Mg2InSbO6 (R3) / r²SCAN / max. Brillouin FOM (n⁷p²/ρv): 31.3 10⁻⁹ m² s/kg / dn_avg/dP: -2.75 10⁻³ per GPa / maximum stress-optic coefficient: 3.5 per TPa / highest AO figure of merit for longitudinal acoustic waves: 1.50 10⁻¹⁵ s³/kg
Cu₃NbSe₃S (R3m, no. 160) / r²SCAN+rVV10 / total magnetic moment per atom: 0.0 μB/atom
CrO3 (P3121) / HSE06 / theoretical smallest direct band-gap energy Eg,dir: 3.34 eV [experimental value: CrO3 (Ama2): optical gap = 2.0 eV (crystalline)]
LiAuAs₂I₈ (P1̄, no. 2) / r²SCAN / E_form: -0.4 eV atom⁻¹
LiZnCrF₆ (P4₂nm, no. 102) / r²SCAN+U / crystal density: 4.06 g/cm³ / decomposition energy (negative if stable): -16 meV per atom
Rb₂CaSiO₄ (I4̄, no. 82) / LDA / E_form: -2.8 eV atom⁻¹
Mg3Ga4Se9 (P-3m1) / r²SCAN+rVV10 (remark: or more) / mh* along the heaviest direction: 50 m_e
Ti₃Ta₂Sb (P3̄m1, no. 164) / r²SCAN / crystal density: 9.74 g/cm³ / cohesion energy: 5.61 eV atom⁻¹ / DOS at EF: 0.485 per eV per atom
Zn₂P₂Se₆ (R3̄, no. 148) / rev-vdW-DF2 / theoretical smallest direct band-gap energy Eg,dir: 1.30 eV
K₃SbTe₃ (R3m, no. 160) / r²SCAN+rVV10 / crystal density: 3.84 g/cm³ / cohesion energy: 2.76 eV atom⁻¹
CsNaTe (P4/nmm, no. 129) / rev-vdW-DF2 / mean atomic volume: 40 Å^3/atom
Y2AlSi2 (Immm) / r²SCAN / total magnetic moment per atom: 0.0 μB/atom